Simulation summary

r2SCAN gives Ga diffusing by the vacancy mechanism in hexagonal Zr (space group No. 194) (Zr-site substitutional–vacancy pair, vacancy also on the Zr site) a m_Ga, lowest-energy state of 0 μB, a defect relaxation volume in the ground state of -20.9 Å³ and a shortest Ga–Zr interatomic distance in the most stable configuration of 3.04 Å.